[ωB97X] tetragonal Zr3GeO8 in I-42m: calculated direct band gap = 11.19 eV
[HSE06] monoclinic CsCl2 in C2/m, at the lattice parameters of CsBr2: calculated direct band gap = 4.242 eV
[DD-RSH-CAM] trigonal TiSi3C4 in P3m1, ε_[0001] = +2.4%, uniaxial: calculated direct band gap = 2.127 eV
[PBEsol] CsGaGeBrCl5 in P1, on the lattice of RbGaGeBrCl5: calculated direct band gap = 2.995 eV
[HSE06] Cs2H2FCl3 in Fmm2, +1.2% uniaxial strain along [100]: calculated direct band gap = 6.105 eV
[PBEsol] CdN6 in C2, -1.2% uniaxial strain along [100]: calculated direct band gap = 2.496 eV
[HSE06] rhombohedral AuAlS2 in R-3m: calculated direct band gap = 3.041 eV
[DSH] orthorhombic CaMgS2 in Cmcm: calculated direct band gap = 4.682 eV
[LDA] rhombohedral SrCaNI in R3m: calculated direct band gap = 2.112 eV
[HSE03] tetragonal ordered Sc0.75In0.25N in I4/mmm: calculated direct band gap = 1.590 eV
[r2SCAN-L] triclinic CsGeTeS2 in P1: calculated direct band gap = 1.353 eV
[PBEsol] hexagonal RbYS2 in P6_3/mmc, biaxial ε∥ = +0.75%, (10-10) plane: calculated direct band gap = 2.828 eV
[HSE06] In3GaP2Sb2 in C2, +3% biaxial strain in the (100) plane, other dimensions held: calculated direct band gap = 0.374 eV, strain energy per atom = 19.41 meV per atom, avg. in-plane stress (+ = tension) = 3.411 GPa
[evGW0@r2SCAN] cubic CaSrGe in F-43m: calculated direct band gap = 1.256 eV
[HSE06] orthorhombic CsNa2H3 in Immm: calculated direct band gap = 4.384 eV
[PBEsol+D3(BJ)] Mg3CdHg2Te6 in C2/m: calculated direct band gap = 0.967 eV